First-principles data

[PBEsol with the coupling to phonons] PtZnGe [F-43m]: Sommerfeld coefficient = 6.74 mJ/(mol K²)